| crystal | symmetry | theory | result |
|---|---|---|---|
| orthorhombic platinum monogermanide(011) surface | - | learned potential, on a structure that it relaxed and DFT didn't | hydrogen adsorption energy predicted by a machine-learning interatomic potential on a structure optimised by the potential rather than by DFT -0.25 eV; oxygen adsorption energy predicted by a machine-learning interatomic potential on a structure optimised by the potential rather than by DFT 1.19 eV; adsorption energy of H relative to that of O from a machine-learned potential, on a structure relaxed with that potential rather than DFT -1.44 eV |
| La4 Rh7 Tl6 | Im-3m, #229 | r²SCAN | formation enthalpy -0.43 eV/atom |